DFT results

1. rearranged configuration of clean monoclinic ZrO2(001) after HCl adsorption at 2.8 molecules/nm², 1.07 nm² supercell: r2SCAN+rVV10 (remark: a rebuilt layer, which a real surface needn't reach; from a provisional projection) mean Cl-Zr ICOHP for added Cl bonded to 2 Zr -2.90 eV, mean Cl-Zr bond order (ICOBI) for added Cl bonded to 2 Zr 0.45